w-AlN, Au on the Al site (Au<sub>Al</sub>), charge +1, spin 3/2, about C3v symmetry, nucleus: Al with 4 N at 1.88 to 1.89 Å, 3.14 Å from the atom with the most spin, mean of 3 alike / hybrid DFT (HSE06) (remark: the isotropic part lacks core polarization) / ²⁷Al principal hyperfine constant A<sub>ii</sub> (smallest in magnitude) -2.18 MHz / principal ²⁷Al hyperfine coupling of second-largest magnitude -3.26 MHz / largest-magnitude principal component of A(²⁷Al) -3.70 MHz
α-Al<sub>2</sub>O<sub>3</sub>, Ta in an interstitial position (Ta<sub>i</sub>), charge +2, spin 1/2, about Ci symmetry, nucleus: Al with 6 O at 1.77 to 2.22 Å, 2.33 Å from the atom with the most spin, mean of 2 alike / hybrid DFT (HSE06) (remark: this charge is never the stable one; the isotropic part lacks core polarization) / ²⁷Al principal hyperfine constant A<sub>ii</sub> (smallest in magnitude) -24.6 MHz / principal ²⁷Al hyperfine coupling of second-largest magnitude -25.6 MHz / largest-magnitude principal component of A(²⁷Al) -27.2 MHz